First-principles data

Mn5O8 in C2/m, no. 12; r²SCAN+U; G-modulus: 51.6 GPa; Young's modulus E: 129 GPa; transverse contraction ratio: 0.25; ρ_calc: 4.31 g/cm^3; bulk modulus (K): 75.9 GPa; A^U: 3.3; vs measured: density 4.85 g/cm³ (monoclinic, 293 K)
hexagonal BN; r²SCAN+rVV10; G-modulus: 100 GPa; Young's modulus E: 245 GPa; transverse contraction ratio: 0.22; ρ_calc: 2.33 g/cm^3; bulk modulus (K): 35.1 GPa; A^U: 72; vs measured: Young's modulus 33.9 GPa (hexagonal, ceramic, 297 K, hot-pressed, 97% BN, perpendicular to molding pressure), Poisson's ratio 0.3 (hexagonal (h-BN)), density 2.28 g/cm³ (h-BN, 298 K), bulk modulus 36.7 GPa (h-BN); BN (cubic, F-43m): shear modulus 409 GPa (isotropic average)